Hf₂Sb (I4/mmm, no. 139), Bi incorporated on the Sb sublattice, 1 out of 16 / r2SCAN+SOC (remark: doubtful: it includes the strain energy of another functional's geometry) / ΔE_sub 1.0 eV
barium indate (Ba₂In₂O₅) (Ima2, no. 46), Cd incorporated on the In sublattice (6-fold site), 1 out of 8 / r²SCAN / ΔE_sub 2.7 eV